Computed values

Calculations on YLu2F3Br6 [C2/m] with r2SCAN+D3(BJ) yield a shortest F–X distance (X in the first shell) of 2.117 Å and a maximum first-shell F–neighbour separation r_max of 2.154 Å.

With r2SCAN meta-GGA, we obtain for rhombohedral NaIrF6 [#148] (remark: doubtful: the cells may be in different spin or electronic states, so their differences needn't come from the stated change) a shortest F–X distance (X in the first shell) of 1.889 Å and a maximum first-shell F–neighbour separation r_max of 1.889 Å.